Computed values

Li3InV2O8 (space group R3) by GW (G₀W₀@r2SCAN) -> theoretical band gap 5.54 eV